vdW-DF-cx gives the (11-20) surface plane of BiInTe2 [R-3m] (film thickness 9.0 Å) an ionization potential (IP) of 4.27 eV.